{"formula": "Y3Te2Se2", "sg": "#12", "xc": "r2SCAN+rVV10", "density of states at the Fermi level [per eV per atom]": 0.28}
{"formula": "Rb2KCoF6", "sg": "#12", "xc": "r2SCAN+U", "number of 2p electrons per fluorine atom in filled states": 5.7, "centre of gravity of the occupied F 2p states with respect to the top of the valence band [eV]": -1.82}
{"formula": "Sc2HfNi4Si4", "sg": "Immm", "xc": "r²SCAN", "electric field gradient V_zz at Sc [×10²¹ V/m²]": 1.22, "Sc-site field-gradient asymmetry parameter": 0.98, "abs(C_Q) for Sc [MHz]": 6.50, "highest Sc NQR frequency [MHz]": 1.25, "electric field gradient V_zz at Hf [×10²¹ V/m²]": 3.82, "Hf-site field-gradient asymmetry parameter": 0.26}
{"formula": "Sr2Zn2In", "sg": "#65", "xc": "r²SCAN", "absorptive part of the interband relative permittivity at 3 eV": 6.7, "absorptive part of the interband relative permittivity at 5 eV": 3.4}
{"formula": "CsCmO3", "sg": "#221", "xc": "r²SCAN", "plasma frequency ω_p [eV]": 2.42, "Fermi velocity v_F (rms) [×10⁵ m/s]": 2.25, "electrical resistivity times electron MFP [×10⁻¹⁶ Ω m²]": 22.9, "spin polarization of the current [%]": 100}
{"formula": "Y2Ni4AgGe3", "sg": "#115", "xc": "r²SCAN", "absorptive part of the interband relative permittivity at 0.5 eV": 73, "absorptive part of the interband relative permittivity at 0.75 eV": 36, "absorptive part of the interband relative permittivity at 1 eV": 25, "absorptive part of the interband relative permittivity at 1.25 eV": 18, "absorptive part of the interband relative permittivity at 1.5 eV": 17, "absorptive part of the interband relative permittivity at 2 eV": 16}
{"formula": "Li3Ce2AgSe6", "sg": "#12", "xc": "r²SCAN", "formation enthalpy [eV per atom]": -1.47}
{"formula": "BaRhF5", "sg": "#15", "xc": "r²SCAN", "m_h* along c [m_e]": 4.4, "hole effective mass perpendicular to the bc plane [m_e]": 31, "m_h* (∥ b) [m_e]": 43}
{"formula": "NiGe", "sg": "P6/mmm", "xc": "r²SCAN", "elastic stiffness constant C11 [GPa]": 238, "elastic stiffness constant C12 [GPa]": 118, "elastic stiffness constant C13 [GPa]": 96.0, "elastic stiffness constant C33 [GPa]": 269, "elastic stiffness constant C44 [GPa]": 60.0}
{"formula": "RbCrSe2", "sg": "#166", "xc": "r2SCAN+rVV10", "electron DOS mass m_de [m_e]": 0.99, "effective density of states at the conduction band edge at 300 K [cm⁻³]": 2.5e+19, "energy separation to the next conduction band of the same spin [eV]": 0.76, "spin splitting between the conduction band edges [eV]": 0.61, "effective mass (holes) [m_e]": 2.0, "DOS effective mass m*_DOS (holes) [m_e]": 2.3}
{"formula": "Cr2MoSiO6", "sg": "#1", "xc": "r2SCAN+U shifted to the HSE06 gap", "refractive index n for 589 nm light polarised at 20° to the c axis": 2.24, "index of refraction at 29° to the a-axis for a wavelength of 589 nm": 2.27, "589 nm refractive index along an indicatrix axis inclined at 61° to b": 2.38}
{"formula": "Ba8PdAu2N", "sg": "Cmmm", "xc": "r²SCAN", "absorptive part of the interband relative permittivity at 0.5 eV": 39, "absorptive part of the interband relative permittivity at 0.75 eV": 28, "absorptive part of the interband relative permittivity at 1 eV": 23, "absorptive part of the interband relative permittivity at 1.25 eV": 18, "absorptive part of the interband relative permittivity at 1.5 eV": 14, "absorptive part of the interband relative permittivity at 2 eV": 7.3}
{"formula": "MnFeIrAl", "sg": "#216", "xc": "r²SCAN", "maximum spin moment within an atomic sphere [μ_B]": 3.45, "energy of the lowest competing magnetic order relative to the lowest altermagnetic order [meV per magnetic atom]": -31}
{"formula": "PdPt2AgB", "sg": "#123", "xc": "r²SCAN", "CIE 1976 lightness": 84, "CIELAB a*": 1, "CIELAB b*": 7, "CIELAB chroma C*": 7}
{"formula": "Hf2ZrPdCu2Al3", "sg": "#38", "xc": "r²SCAN", "average Hf Bader charge [e]": 1.50, "average Zr Bader charge [e]": 1.49, "average Pd Bader charge [e]": -3.20, "average Cu Bader charge [e]": -2.30, "average Al Bader charge [e]": 1.10}
{"formula": "Rh5Pt7", "sg": "#12", "xc": "r²SCAN", "elastic stiffness constant C11 [GPa]": 338, "elastic stiffness constant C12 [GPa]": 190, "elastic stiffness constant C13 [GPa]": 195, "elastic stiffness constant C22 [GPa]": 338, "elastic stiffness constant C23 [GPa]": 197, "elastic stiffness constant C33 [GPa]": 343}